{"compound": "Mg3Ti4Al", "space_group": "P4/mmm", "method": "rSCAN", "N(E) within ~0.2 eV of EF [states/eV per atom]": 0.724}
{"compound": "Al2PAs", "space_group": "P21/m", "method": "GAM", "polycrystalline longitudinal elastic wave velocity vl [km s⁻¹]": 6.489, "aggregate shear-wave velocity VS [km s⁻¹]": 3.852, "θD from the mean sound velocity [K]": 447.7}
{"compound": "NbPt2", "space_group": "Immm, no. 71", "system": "+4.5% shear strain between [100] and [001]", "method": "HISS", "remark": "without LO-TO splitting", "top zone-centre optical mode [cm-1]": 208}
{"compound": "LiZrSe2", "space_group": "P-3m1, no. 164", "system": "+1.5% uniaxial strain along [0001], other dimensions held", "method": "HSE06", "calculated band gap [eV]": 0.00}
{"compound": "Zn5NiO6", "space_group": "C2/m, no. 12", "method": "PBEsol", "bulk modulus B0 [GPa]": 192}
{"compound": "LuZr4", "space_group": "I4/m, no. 87", "method": "HSE06", "remark": "without LO-TO splitting", "top zone-centre optical mode [cm-1]": 164}
{"compound": "Pd3Al2", "space_group": "I4/mmm", "method": "r2SCAN", "N(E) within ~0.2 eV of EF [states/eV per atom]": 0.302}
{"compound": "CaNi2InZn2", "space_group": "P-3m1, no. 164", "method": "HSE06", "lowest zone-centre optic mode frequency (negative when imaginary) [cm-1]": 90.52}
{"compound": "InGa5P3As3", "space_group": "P3m1, no. 156", "method": "r2SCAN+SOC", "calculated band gap [eV]": 0.62}
{"compound": "ordered In0.5Al0.5N", "space_group": "R-3m, no. 166", "system": "-0.8% biaxial strain in the (11-20) plane", "method": "LDA", "cell volume per atom [Å^3/atom]": 10.2}
{"compound": "WAl5", "space_group": "R32, no. 155", "system": "+2.4% uniaxial strain along [1-100]", "method": "r2SCAN", "remark": "without LO-TO splitting", "top zone-centre optical mode [cm-1]": 415}
{"compound": "SrErAu2Ga2", "space_group": "P-3m1, no. 164", "method": "MACE-MPA-0 (machine-learned potential)", "remark": "without LO-TO splitting", "top zone-centre optical mode [cm-1]": 161}
{"compound": "wurtzite GaAs", "space_group": "P63mc", "system": "-1.5% biaxial strain in the (11-20) plane", "method": "r2SCAN", "elastic strain energy [meV/atom]": 5.271, "average of the two in-plane principal stresses (tension taken as positive) [GPa]": -2.507}
{"compound": "BaZn", "space_group": "Pm-3m, no. 221", "method": "BEEF-vdW", "ΔEf [eV atom⁻¹]": -0.26}
{"compound": "Co3Si", "space_group": "P63/mmc", "method": "LDA", "cell volume per atom [Å^3/atom]": 9.9}
{"compound": "RuNi2AgAl4", "space_group": "P4/mmm, no. 123", "method": "HSE06", "bulk modulus B0 [GPa]": 162}
{"compound": "CsAlS2", "space_group": "C2/c, no. 15", "method": "r2SCAN", "ρ [g/cm3]": 2.970, "mean NN distance [Å]": 2.614, "length of lattice vector a [Å]": 7.541, "lattice parameter b [Å]": 12.40, "c-axis length [Å]": 5.789, "∠(a, c) of the conventional cell [deg]": 112.2}
{"compound": "Ti3CoIr2Al6", "space_group": "Cmmm", "system": "at 5 GPa", "method": "vdW-DF", "calculated band gap [eV]": 0.00}
{"compound": "Ru3Ni2Al5", "space_group": "P4/mmm, no. 123", "method": "r2SCAN", "room-temperature resistivity [uOhm cm]": 13.0}
{"compound": "Ruddlesden-Popper barium orthostannate", "space_group": "I4/mmm, no. 139", "method": "r2SCAN", "length of lattice vector a [Å]": 4.159, "c-axis length [Å]": 13.31, "ρ [g/cm3]": 6.598, "mean NN distance [Å]": 2.235, "shortest center-to-vertex distance in the Sn coordination polyhedron [Å]": 2.066, "largest Sn–ligand distance in the first coordination shell [Å]": 2.079, "observed": "a = 4.14, c = 13.295 Å (K2MgF4 type); Ba2SnO4 (I4/mmm): density 6.4 g/cm³ (nanostructure, experimental, nanocrystalline powder, hydrostatic in toluene)"}
{"compound": "CrB-type yttrium monosilicide", "system": "+0.8% uniaxial strain along [100]", "method": "HSE06", "calculated band gap [eV]": 0.00, "observed": "unstrained YSi (Cmcm): band gap 0 eV (metallic, no gap)"}
{"compound": "LaLu3N2Se2F2", "space_group": "Cm, no. 8", "method": "PBEsol", "ΔEf [eV atom⁻¹]": -2.33}
{"compound": "ordered Mg0.2Zn0.8Se0.4Te0.6", "space_group": "I-4m2, no. 119", "method": "SevenNet-0 (machine-learned potential)", "lowest zone-centre optic mode frequency (negative when imaginary) [cm-1]": 40.21}
{"compound": "Ti3VC2Sb2", "space_group": "P3m1, no. 156", "method": "PET-OMAD-S (machine-learned potential)", "ΔEf [eV atom⁻¹]": -0.70}